Task: estimate the r2SCAN on PBEsol geometries result for substitutional W on the Mo site at the 1/2⟨111⟩ edge dislocation in Mo in Im$\bar{3}$m, #229 (slip vector 1/2⟨111⟩ on (110), line sense along ⟨112⟩, one defect per 7.7 Å of dislocation length) (remark: this method missed its lab check in other metals; only the best place tried, as it's hardly bound or is repelled).
Answer: dislocation binding energy E$_{b}$ (E$_{b}$ > 0 means attraction) -0.01 eV

Task: estimate the dielectric-dependent r2SCAN hybrid on r2SCAN geometries result for germanium replacing silicon at the Shockley partial of 90° character in Si in Fd$\bar{3}$m, #227 (Burgers vector 1/6⟨112⟩, line along ⟨110⟩, glide plane (111), core structure: glide set, with the double-period reconstruction, one defect per 15.4 Å of line) (remark: the same calculation in r2SCAN missed its lab check).
Answer: segregation energy to the dislocation for charge state 0, sign chosen so that positive means attraction 0.09 eV

Q: What does HSE06 on r2SCAN geometries give for interstitial Mg at the threading screw (c-type) dislocation in GaN (gallium nitride) in P6$_{3}$mc, #186 (Burgers vector b = [0001], ξ ∥ [0001], most stable core structure found, defect spacing of 10.4 Å along the dislocation line) (remark: the same calculation in r2SCAN missed its lab check in Si; the core shifts or is rebuilt, so it depends on the defects' spacing)?
A: The defect–dislocation binding energy at E$_{F}$ = E$_{V}$ + 1.36 eV, positive for attraction is 2.15 eV and the defect–dislocation binding energy at E$_{F}$ = E$_{V}$ + 3.07 eV, positive for attraction is 5.71 eV.

Task: estimate the r2SCAN result for substitutional Ga on the As site at the Ga-core 30° Shockley partial in GaAs (gallium arsenide) in F$\bar{4}$3m, #216 (Burgers vector 1/6⟨112⟩, line along ⟨110⟩, glide plane (111), core structure: glide set, with its core atoms paired along the line, one defect per 16.0 Å of line) (remark: this method missed its lab check in Si).
Answer: defect–dislocation binding energy at E$_{F}$ = E$_{V}$ + 0.18 eV, positive for attraction 1.00 eV and defect–dislocation binding energy at E$_{F}$ = E$_{V}$ + 0.88 eV, positive for attraction 0.21 eV

Q: What does PBEsol give for Rh on Cu's site at the 1/2⟨110⟩ edge dislocation in Cu in Fm-3m (Burgers vector 1/2⟨110⟩, line along ⟨112⟩, glide plane (111), one defect per 8.7 Å of line) (remark: the same calculation in r2SCAN missed its lab check)?
A: The dislocation binding energy E$_{b}$ (E$_{b}$ > 0 means attraction) is 0.08 eV.

Q: What does r2SCAN on PBEsol geometries give for substitutional Hf on the Al site at the 1/2⟨110⟩ edge dislocation in Al in Fm$\bar{3}$m, #225 (slip vector 1/2⟨110⟩ on (111), line sense along ⟨112⟩, one defect per 9.8 Å of dislocation length) (remark: this method missed its lab check)?
A: The dislocation binding energy E$_{b}$ (E$_{b}$ > 0 means attraction) is 0.30 eV.

Task: estimate the r2SCAN result for carbon replacing germanium at the Shockley partial of 90° character in Ge in Fd$\bar{3}$m, #227 (Burgers vector 1/6⟨112⟩, line along ⟨110⟩, glide plane (111), core structure: glide set, with the double-period reconstruction, one defect per 16.1 Å of line) (remark: this method missed its lab check in Si).
Answer: defect–dislocation binding energy at E$_{F}$ = E$_{V}$ + 0.02 eV, positive for attraction 0.78 eV and defect–dislocation binding energy at E$_{F}$ = E$_{V}$ + 0.24 eV, positive for attraction 0.78 eV

Q: What does r2SCAN on PBEsol geometries give for oxygen interstitial at a screw dislocation with Burgers vector b = 1/2⟨111⟩ in W in Im$\bar{3}$m, #229 (b = 1/2⟨111⟩, line direction ⟨111⟩, defect spacing of 8.2 Å along the line) (remark: this method missed its lab check)?
A: The dislocation binding energy E$_{b}$ (E$_{b}$ > 0 means attraction) is 1.83 eV.

Q: What does dielectric-dependent r2SCAN hybrid on r2SCAN geometries give for substitutional Si on the Al site at a pure-edge threading dislocation (b = a) in AlN (aluminum nitride) in P6$_{3}$mc, #186 (Burgers vector 1/3⟨11-20⟩, line along [0001], glide plane (1-100), core structure: 4 ring, one defect per 10.0 Å of line) (remark: the same calculation in r2SCAN missed its lab check in Si; the clean core has a lower form, which was corrected for)?
A: The segregation energy to the dislocation for charge state +1, sign chosen so that positive means attraction is 0.88 eV.

Task: estimate the r2SCAN on PBEsol geometries result for Mn at an Ru lattice site, (0001)⟨11-20⟩ edge dislocation, in Ru in P6$_{3}$/mmc, #194 (dislocation with 1/3⟨11-20⟩ Burgers vector on the (0001) slip plane, line parallel to ⟨1-100⟩, supercell length 9.3 Å per defect along the line) (remark: this method missed its lab check in other metals; relaxed with another moment than this method's).
Answer: dislocation binding energy E$_{b}$ (E$_{b}$ > 0 means attraction) 0.52 eV

Task: estimate the HSE06 on r2SCAN geometries result for N on C's site at the Si core of the basal 90° Shockley partial in SiC in P63mc (4H polytype, Burgers vector 1/3⟨1-100⟩, line along ⟨11-20⟩, glide plane (0001), core structure: glide set, with the double-period reconstruction, one defect per 12.3 Å of line) (remark: the same calculation in r2SCAN missed its lab check in Si).
Answer: defect–dislocation binding energy at E$_{F}$ = E$_{V}$ + 0.6 eV, positive for attraction 0.35 eV and defect–dislocation binding energy at E$_{F}$ = E$_{V}$ + 2.91 eV, positive for attraction 0.46 eV

Q: What does RPBE on PBEsol geometries give for Si on Ir's site at the 1/2⟨110⟩ 60° dislocation in Ir in Fm-3m (Burgers vector 1/2⟨110⟩, line along ⟨110⟩, glide plane (111), one defect per 8.1 Å of line) (remark: the same calculation in r2SCAN missed its lab check in other metals)?
A: The dislocation binding energy E$_{b}$ (E$_{b}$ > 0 means attraction) is 0.77 eV.